Computed values

titanium tin selenide TiSn₃Se₈, free-standing 2D crystal, in-plane uniaxial ε = +0.75%, ⊥ shortest lattice translation by hybrid DFT (HSE06) → electron affinity 5.71 eV
Ni7Si (space group P-6m2) by DFT (r2SCAN) (remark: doubtful) → mean atomic volume 10.5 Å3/atom
half-Heusler ScAuSn (space group F-43m) by HSEsol → calculated minimum direct band gap 1.720 eV
orthorhombic cadmium mercury telluride Cd₃HgTe₄ (space group Amm2) by Stillinger-Weber (force field) → mean atomic volume 33.9 Å3/atom
monoclinic C₁₀H₁₈ (space group P2₁/c), at 1.5 gigapascals by rVV10 → hole effective mass (harmonic mean over directions) 1.913 m₀
orthorhombic Ag₂SbGaSe₄ (space group Fmm2) by hybrid DFT (HSE06) → calculated band gap 0.78 eV
trigonal chromium palladium telluride Cr₂PdTe₆ (space group P3̄1m) by PBEsol+SOC → DOS within ~0.2 eV of E_F 0.459 states/eV per atom, maximum atom-resolved spin moment 2.784 μB, largest absolute orbital contribution to an atom's magnetic moment 0.012 μB
tetragonal gadolinium silver sulfide GdAgS₂ (space group I4₁md) by hybrid DFT (HSE06) → average electron effective mass 0.31 m₀
hexagonal zirconium iron arsenide Zr₂FeAs₂ (space group P6₃/mmc) by optB88-vdW → calculated band gap 0.00 eV
orthorhombic Zr₃Pd₂Cu intermetallic (space group Cmmm) by EAM (force field) (remark: doubtful: it relaxed to a cell whose proportions differ from the given one's by over 8%) → mean atomic volume 18.6 Å3/atom
monoclinic Ba₂SOCl₂ (space group C2) by r2SCAN+D3(BJ) → mean atomic volume 28.2 Å3/atom
tetragonal Ti₄VIn₃ intermetallic (space group I4/mmm), uniaxially strained by +2% along [100] by r2SCAN+SOC → DOS within ~0.2 eV of E_F 0.566 states/eV per atom, energy difference ΔE with respect to the unstrained lattice 2.505 meV/atom, tension-positive uniaxial stress 2.007 GPa
hexagonal LuScH₂Br₄ (space group P6̄2m) by rev-vdW-DF2 → formation energy from the elements -1.61 eV/atom
orthorhombic lead mercury telluride PbHg₃Te₄ (space group Amm2) by MS1 → calculated band gap 0.00 eV
tetragonal strontium yttrium fluoride SrY₂F₈ (space group P4/mmm) by vdW-DF-C09 → bulk elastic modulus 71 GPa
trigonal lanthanum silver antimonide LaAg₃Sb₂ (space group P3̄m1) by SCAN0 → calculated band gap 0.97 eV